Relaxed structures from a DFT study of Ga on Si's site at the Si core of the 30° Shockley partial in SiC (F-43m)

They can include metastable forms and reference structures, such as a clean host or a free molecule. Learned potentials proposed many of the starting structures, and made any amorphous part.

The defect in the dipole's cell (C288GaSi287, charge +1), relaxed in r2SCAN:
576
Lattice="16.4965 -15.1155 0.7512 15.6266 15.1155 -0.6638 0 0 12.3218" pbc="T T T"
C 9.607 7.228 -0.275
Si 20.336 5.353 -0.161
C 20.321 7.227 -0.17
Si 11.402 7.856 -0.192
Si 22.09 7.861 -0.226
C 11.42 9.75 -0.175
Si 13.271 2.825 -0.088
Si 18.613 2.833 -0.069
C 13.223 4.709 -0.141
C 18.573 4.714 -0.118
Si 15.001 5.338 -0.12
C 14.986 7.224 -0.134
Si 16.764 7.852 -0.129
C 16.77 9.737 -0.108
Si 13.214 10.372 -0.114
Si 18.546 10.363 -0.126
C 18.569 12.247 -0.076
Si 11.667 0.301 0.043
Si 16.94 0.312 0.044
C 16.855 2.197 -0.046
C 13.262 12.265 -0.047
Si 15.061 12.895 -0.026
C 9.975 -0.363 0.115
C 15.181 -0.319 0.057
Si 9.988 -2.251 0.228
Si 20.637 -2.201 0.19
C 22.505 -5.351 0.317
C 24.208 -2.799 0.305
Si 8.252 -4.813 0.364
Si 24.294 -4.687 0.377
C 8.273 -2.994 0.359
C 6.463 -5.393 0.453
Si 4.705 -2.234 0.544
Ga 26.142 -2.215 0.618
C 4.734 -0.338 0.655
Si 3.047 0.318 0.739
C 31.676 -0.322 0.838
C 26.348 -0.201 0.896
Si 29.925 0.316 0.883
C 3.235 2.209 0.909
Si 5.058 2.819 0.971
Si 26.556 2.912 1.116
C 5.097 4.712 1.056
Si 24.776 0.537 1.209
C 26.548 4.773 1.161
Si 6.904 5.317 1.189
Si 8.708 7.874 1.237
C 7.367 -0.502 1.257
C 8.785 2.144 1.317
C 24.769 2.334 1.267
C 10.524 4.7 1.328
Si 22.994 5.389 1.293
C 22.986 7.252 1.299
Si 10.565 2.809 1.385
Si 21.26 2.859 1.414
C 15.903 4.71 1.43
C 21.236 4.733 1.373
Si 12.312 5.334 1.381
Si 17.673 5.342 1.42
C 12.303 7.224 1.362
C 17.657 7.224 1.407
Si 14.09 7.852 1.403
Si 19.429 7.853 1.38
C 14.105 9.742 1.426
C 19.43 9.731 1.397
Si 15.89 10.369 1.442
C 14.181 2.194 1.476
C 19.518 2.205 1.478
Si 15.949 2.827 1.479
C 15.933 12.26 1.501
Si 17.719 12.893 1.491
C 12.526 -0.325 1.621
C 17.858 -0.317 1.599
C 23.212 -0.277 1.602
Si 9 0.269 1.57
Si 14.28 0.31 1.587
Si 19.61 0.323 1.577
C 14.4 -12.899 1.683
Si 16.188 -12.271 1.664
C 16.231 -10.38 1.726
Si 18.019 -9.755 1.739
Si 16.221 -4.718 1.739
C 16.176 -2.832 1.692
Si 12.609 -2.209 1.707
Si 17.944 -2.205 1.692
Si 12.699 -9.727 1.772
C 12.691 -7.851 1.793
C 18.031 -7.863 1.764
Si 14.468 -7.227 1.763
Si 19.82 -7.24 1.8
C 14.447 -5.344 1.752
C 19.81 -5.345 1.784
Si 10.888 -4.732 1.814
Si 21.598 -4.717 1.829
C 10.855 -2.852 1.78
C 21.557 -2.813 1.78
Si 7.358 -2.303 1.838
Si 23.352 -2.194 1.799
C 23.414 -7.888 1.918
Si 9.136 -7.243 1.894
C 9.124 -5.379 1.907
C 25.216 -5.327 1.959
Si 5.574 -4.762 2.007
C 5.589 -2.893 2.034
Si 27.03 -4.72 2.112
Si 5.796 0.274 2.111
C 27.112 -2.857 2.255
Si 28.876 -2.229 2.265
C 2.186 -0.326 2.272
Si 0.44 0.314 2.318
C 28.996 -0.315 2.402
Si 27.278 0.376 2.46
C 5.988 2.152 2.502
C 27.383 2.254 2.642
Si 25.666 5.39 2.727
Si 7.816 2.743 2.779
Si 23.869 2.93 2.829
C 7.812 4.662 2.766
C 23.887 4.777 2.819
Si 9.606 5.319 2.84
C 9.607 7.226 2.806
C 13.219 4.705 2.939
Si 20.336 5.356 2.919
C 14.987 7.223 2.946
C 20.323 7.232 2.909
Si 11.405 7.849 2.891
Si 22.092 7.87 2.852
C 11.423 9.739 2.912
C 11.483 2.183 2.968
C 16.856 2.197 3.031
C 22.155 2.234 2.96
Si 13.265 2.819 2.994
Si 18.612 2.835 3.01
C 18.573 4.716 2.961
Si 15 5.336 2.961
Si 16.766 7.852 2.951
C 16.777 9.74 2.972
Si 13.216 10.369 2.968
Si 18.557 10.368 2.954
C 13.273 12.265 3.042
C 18.601 12.258 3.002
C 15.195 -0.321 3.133
C 20.52 -0.309 3.145
Si 11.584 0.302 3.135
Si 16.946 0.312 3.119
Si 22.241 0.367 3.085
Si 15.061 12.894 3.059
C 17.058 -12.904 3.194
Si 13.542 -12.251 3.244
Si 18.857 -12.276 3.208
C 13.511 -2.84 3.246
Si 15.271 -2.206 3.219
C 9.791 -0.343 3.215
C 13.569 -10.367 3.298
C 18.904 -10.385 3.28
Si 20.702 -9.766 3.337
Si 15.352 -9.743 3.276
C 15.355 -7.857 3.299
Si 11.803 -7.231 3.346
Si 17.137 -7.233 3.3
C 11.785 -5.357 3.339
C 17.12 -5.345 3.289
Si 13.552 -4.721 3.293
Si 18.901 -4.721 3.307
C 18.855 -2.83 3.258
Si 9.944 -2.218 3.313
Si 20.629 -2.202 3.277
C 10.031 -7.867 3.407
C 20.719 -7.868 3.354
Si 22.515 -7.246 3.43
C 22.517 -5.335 3.4
C 8.18 -2.818 3.45
C 24.32 -2.767 3.418
C 6.456 -5.374 3.532
Si 8.217 -4.733 3.45
Si 24.315 -4.696 3.465
Si 4.767 -2.243 3.62
Si 26.167 -2.219 3.704
C 4.946 -0.35 3.711
Si 3.146 0.302 3.801
C 31.644 -0.322 3.918
C 26.303 -0.294 3.951
Si 29.899 0.323 3.963
C 3.26 2.197 3.983
Si 5.073 2.808 4.044
C 5.103 4.707 4.129
Si 26.549 2.916 4.212
C 26.544 4.772 4.249
Si 6.906 5.315 4.265
Si 8.709 7.867 4.32
Si 24.756 0.517 4.364
C 8.751 2.125 4.416
C 24.771 2.315 4.355
C 10.517 4.691 4.411
Si 22.988 5.392 4.375
C 12.304 7.216 4.443
C 22.983 7.253 4.372
Si 10.551 2.795 4.472
Si 21.25 2.859 4.504
C 15.904 4.709 4.509
C 21.232 4.733 4.452
Si 12.31 5.326 4.463
Si 17.674 5.341 4.501
C 17.657 7.222 4.488
Si 14.091 7.847 4.483
Si 19.429 7.852 4.461
C 14.108 9.738 4.505
C 19.428 9.728 4.48
Si 15.894 10.368 4.521
Si 14.284 0.308 4.648
C 14.183 2.193 4.554
C 19.508 2.205 4.558
Si 15.95 2.825 4.558
C 15.941 12.259 4.577
Si 17.725 12.894 4.563
Si 16.184 -12.268 4.745
C 12.533 -0.328 4.669
C 17.842 -0.319 4.676
C 23.182 -0.286 4.679
Si 19.589 0.322 4.659
C 14.392 -12.898 4.765
C 16.228 -10.379 4.807
Si 18.017 -9.752 4.82
C 18.03 -7.861 4.844
Si 14.466 -7.228 4.845
C 14.444 -5.346 4.835
Si 16.218 -4.719 4.822
C 10.855 -2.858 4.835
C 16.171 -2.834 4.775
Si 12.609 -2.212 4.774
Si 17.937 -2.205 4.774
Si 8.929 0.262 4.822
Si 12.696 -9.728 4.857
C 12.689 -7.853 4.877
Si 19.82 -7.239 4.881
C 19.812 -5.344 4.864
Si 10.888 -4.735 4.881
Si 21.601 -4.717 4.913
C 21.569 -2.815 4.856
Si 23.359 -2.186 4.897
C 23.415 -7.889 4.997
Si 9.135 -7.246 4.955
C 9.125 -5.383 4.952
C 25.217 -5.333 5.044
Si 5.572 -4.768 5.098
C 5.578 -2.902 5.146
Si 7.337 -2.296 5.1
Si 27.024 -4.729 5.185
C 27.05 -2.818 5.27
Si 28.874 -2.219 5.333
C 2.197 -0.324 5.314
Si 0.446 0.316 5.371
Si 5.721 0.29 5.364
C 28.978 -0.314 5.484
Si 27.25 0.361 5.59
C 5.956 2.177 5.6
C 7.34 -0.49 5.68
C 27.372 2.241 5.724
C 7.807 4.67 5.848
Si 25.656 5.397 5.812
Si 7.797 2.758 5.87
Si 23.865 2.929 5.925
C 23.877 4.783 5.893
Si 9.605 5.319 5.922
C 9.608 7.227 5.887
Si 22.09 7.861 5.932
C 11.5 2.184 6.047
C 22.147 2.227 6.035
C 13.224 4.705 6.019
C 18.571 4.714 6.043
Si 15.002 5.336 6.041
Si 20.334 5.353 6.002
C 14.988 7.221 6.027
C 20.321 7.227 5.99
Si 11.405 7.85 5.967
Si 16.766 7.85 6.032
C 11.423 9.749 5.981
Si 13.22 10.368 6.044
Si 18.549 10.362 6.035
C 16.853 2.196 6.114
Si 13.272 2.823 6.072
Si 18.61 2.833 6.093
C 16.774 9.735 6.052
C 18.573 12.246 6.084
C 13.267 12.264 6.108
Si 15.069 12.895 6.131
C 15.177 -0.32 6.216
C 20.488 -0.309 6.209
Si 11.668 0.3 6.204
Si 16.935 0.311 6.201
Si 22.216 0.347 6.169
C 17.061 -12.904 6.267
Si 13.535 -12.257 6.327
Si 18.861 -12.277 6.282
C 13.499 -2.836 6.327
C 18.853 -2.833 6.334
Si 15.263 -2.205 6.3
C 9.975 -0.363 6.276
C 13.565 -10.373 6.38
C 18.906 -10.386 6.355
Si 20.704 -9.77 6.413
Si 15.349 -9.746 6.358
C 15.354 -7.86 6.38
C 20.72 -7.871 6.434
Si 11.798 -7.227 6.428
Si 17.136 -7.235 6.381
C 11.775 -5.35 6.421
C 17.12 -5.347 6.369
Si 13.546 -4.719 6.374
Si 18.9 -4.723 6.387
Si 9.988 -2.251 6.389
Si 20.625 -2.199 6.354
C 10.021 -7.851 6.488
Si 22.515 -7.248 6.512
C 22.517 -5.337 6.481
Si 8.252 -4.814 6.525
C 8.273 -2.995 6.519
C 24.315 -2.767 6.503
C 6.463 -5.393 6.611
Si 24.314 -4.696 6.552
Si 4.708 -2.234 6.705
Si 26.148 -2.187 6.799
C 4.734 -0.338 6.814
Si 3.047 0.318 6.898
C 31.671 -0.321 6.988
Si 29.92 0.321 7.04
C 26.284 -0.279 7.079
C 3.236 2.209 7.069
Si 5.059 2.819 7.132
C 5.097 4.712 7.217
Si 26.523 2.907 7.297
C 26.542 4.771 7.327
C 7.368 -0.502 7.418
C 24.747 2.352 7.425
Si 6.904 5.316 7.35
Si 8.709 7.867 7.402
C 8.785 2.144 7.478
Si 10.565 2.808 7.546
C 10.525 4.699 7.489
C 21.233 4.732 7.534
Si 12.314 5.33 7.54
Si 22.988 5.396 7.456
C 12.306 7.218 7.518
C 22.983 7.257 7.456
Si 19.43 7.853 7.541
C 14.182 2.193 7.638
C 19.512 2.205 7.641
Si 15.949 2.825 7.642
Si 21.258 2.854 7.583
C 15.904 4.709 7.592
Si 17.674 5.341 7.583
C 17.658 7.223 7.569
Si 14.092 7.849 7.562
C 14.108 9.74 7.582
C 19.431 9.731 7.558
Si 15.893 10.368 7.601
Si 17.723 12.893 7.649
C 23.084 -0.311 7.689
Si 9 0.269 7.731
Si 14.281 0.309 7.749
Si 19.589 0.32 7.736
C 15.939 12.259 7.657
C 14.398 -12.901 7.842
Si 16.187 -12.271 7.824
C 12.527 -0.325 7.783
C 17.842 -0.32 7.758
Si 24.719 0.532 7.752
C 16.229 -10.382 7.887
Si 18.018 -9.756 7.9
Si 12.692 -9.731 7.937
C 18.03 -7.865 7.924
Si 14.465 -7.229 7.924
C 14.444 -5.347 7.913
C 19.808 -5.349 7.944
Si 16.217 -4.72 7.9
C 10.855 -2.852 7.941
C 16.169 -2.835 7.851
C 21.553 -2.825 7.932
Si 12.609 -2.209 7.868
Si 17.936 -2.207 7.851
C 12.689 -7.854 7.955
Si 19.819 -7.242 7.961
Si 10.887 -4.731 7.975
Si 21.595 -4.719 7.994
Si 7.359 -2.303 7.999
Si 23.333 -2.174 7.965
C 23.415 -7.889 8.08
Si 9.134 -7.241 8.056
C 9.124 -5.377 8.068
C 25.219 -5.334 8.124
Si 5.575 -4.763 8.167
C 5.59 -2.893 8.195
Si 27.028 -4.732 8.262
C 27.063 -2.83 8.318
Si 5.796 0.273 8.271
Si 28.886 -2.222 8.409
C 2.187 -0.327 8.428
Si 0.441 0.315 8.475
C 29.024 -0.321 8.556
Si 27.3 0.331 8.648
C 5.988 2.152 8.663
C 27.378 2.231 8.796
Si 7.816 2.743 8.94
C 7.812 4.661 8.927
Si 25.661 5.396 8.89
Si 23.886 2.956 8.997
C 23.876 4.803 8.98
Si 9.606 5.317 9.002
C 9.608 7.223 8.967
Si 11.406 7.846 9.043
Si 22.092 7.872 9.014
C 11.483 2.183 9.13
C 22.163 2.228 9.119
C 13.219 4.706 9.101
C 18.574 4.716 9.124
Si 15 5.336 9.123
Si 20.337 5.356 9.081
C 14.987 7.223 9.108
C 20.323 7.232 9.071
Si 16.766 7.853 9.113
C 11.426 9.732 9.052
C 16.777 9.741 9.133
Si 13.218 10.368 9.123
Si 18.557 10.368 9.115
Si 22.22 0.336 9.235
C 16.857 2.197 9.196
Si 13.265 2.819 9.156
Si 18.614 2.834 9.174
C 13.277 12.262 9.183
C 18.6 12.259 9.163
Si 15.064 12.893 9.21
C 15.195 -0.321 9.297
C 20.489 -0.312 9.302
Si 11.585 0.302 9.296
Si 16.946 0.312 9.284
C 17.059 -12.904 9.352
Si 13.534 -12.26 9.404
Si 18.857 -12.276 9.367
C 18.904 -10.385 9.441
Si 15.349 -9.747 9.437
C 17.117 -5.348 9.449
C 13.511 -2.839 9.408
C 18.846 -2.834 9.412
Si 15.271 -2.206 9.381
Si 20.618 -2.204 9.432
C 9.791 -0.343 9.377
C 13.566 -10.373 9.458
Si 20.702 -9.766 9.498
C 15.353 -7.86 9.46
C 20.719 -7.868 9.515
Si 11.803 -7.229 9.508
Si 17.135 -7.235 9.461
C 11.785 -5.355 9.5
Si 13.552 -4.721 9.454
Si 18.897 -4.723 9.466
Si 9.944 -2.218 9.474
C 10.031 -7.861 9.568
Si 22.516 -7.244 9.593
C 22.519 -5.333 9.56
Si 8.217 -4.732 9.612
Si 24.318 -4.685 9.629
C 8.179 -2.817 9.611
C 24.327 -2.749 9.573
C 6.456 -5.373 9.694
Si 4.767 -2.243 9.781
Si 26.195 -2.205 9.873
C 4.945 -0.35 9.872
Si 3.144 0.302 9.962
C 31.659 -0.324 10.076
Si 29.917 0.317 10.13
Si 24.784 0.524 10.139
C 3.259 2.197 10.143
C 26.424 -0.316 10.183
Si 5.072 2.808 10.205
C 5.103 4.706 10.29
Si 26.547 2.916 10.372
C 26.551 4.779 10.405
Si 6.906 5.315 10.426
C 24.787 2.345 10.511
Si 22.99 5.399 10.536
C 22.983 7.259 10.538
Si 8.707 7.871 10.48
C 8.751 2.125 10.577
Si 10.551 2.795 10.634
C 10.517 4.691 10.572
C 21.235 4.733 10.614
Si 12.309 5.329 10.624
C 12.301 7.221 10.603
C 17.657 7.223 10.65
Si 14.089 7.85 10.643
Si 19.429 7.852 10.622
C 19.428 9.729 10.642
C 14.184 2.194 10.716
C 19.516 2.205 10.722
Si 15.95 2.826 10.721
Si 21.262 2.857 10.655
C 15.904 4.71 10.671
Si 17.674 5.341 10.662
C 14.104 9.741 10.665
Si 15.89 10.369 10.682
C 15.935 12.26 10.737
Si 17.721 12.895 10.724
C 12.534 -0.327 10.831
C 17.85 -0.318 10.847
C 23.208 -0.275 10.801
Si 14.285 0.31 10.812
Si 19.599 0.322 10.823
C 14.399 -12.9 10.921
Si 16.185 -12.269 10.904
C 16.173 -2.833 10.936
Si 12.61 -2.211 10.935
Si 17.94 -2.206 10.934
C 16.229 -10.379 10.967
Si 18.017 -9.752 10.98
Si 12.698 -9.726 11.016
C 18.029 -7.862 11.005
C 12.692 -7.85 11.037
Si 14.467 -7.227 11.006
Si 19.818 -7.24 11.042
C 14.446 -5.344 10.996
C 19.808 -5.346 11.023
Si 10.889 -4.734 11.042
Si 16.219 -4.719 10.982
C 10.856 -2.856 10.996
C 21.552 -2.814 10.998
Si 23.343 -2.174 11.045
Si 8.928 0.262 10.983
Si 9.136 -7.243 11.116
C 9.125 -5.38 11.114
Si 21.596 -4.714 11.071
C 23.414 -7.89 11.158
C 25.218 -5.334 11.202
Si 5.572 -4.768 11.261
Si 27.035 -4.734 11.332
C 5.577 -2.902 11.308
C 27.115 -2.88 11.333
Si 7.336 -2.296 11.261
Si 28.875 -2.229 11.483
C 2.199 -0.324 11.477
Si 0.447 0.314 11.536
Si 5.719 0.29 11.525
C 29.022 -0.321 11.655
Si 27.298 0.351 11.719
C 7.339 -0.49 11.841
C 5.955 2.176 11.762
C 27.397 2.247 11.869
Si 7.797 2.758 12.031
Si 23.891 2.932 12.047
C 7.806 4.67 12.008
Si 25.663 5.401 11.966
C 23.886 4.786 12.057
Si 9.604 5.322 12.083
C 11.5 2.185 12.208
C 22.167 2.239 12.197
Si 22.266 0.368 12.291
C 17.061 -12.905 12.429
Si 18.86 -12.278 12.443
C 20.535 -0.306 12.384
Si 13.544 -12.253 12.483
C 13.573 -10.368 12.539
C 18.904 -10.387 12.516
Si 15.353 -9.743 12.518
C 15.357 -7.857 12.541
Si 17.138 -7.233 12.542
C 17.122 -5.345 12.53
Si 13.548 -4.717 12.535
Si 18.903 -4.72 12.547
C 13.502 -2.834 12.489
C 18.86 -2.829 12.496
Si 15.266 -2.204 12.462
Si 20.702 -9.772 12.574
C 20.716 -7.876 12.594
C 10.024 -7.848 12.649
Si 11.8 -7.224 12.588
C 11.777 -5.347 12.581
Si 22.509 -7.251 12.671
